Computed values

Calculations on Mn3PdN in Pm-3m (lattice parameters set to Mn3NiN values) with DFT (PBE) yield a N(E) within ~0.2 eV of E_F of 1.053 states/eV per atom, a largest local magnetic moment (spin contribution) of 0.000 Bohr magnetons and a spin polarisation of the electronic states near the Fermi level of 24.69 %.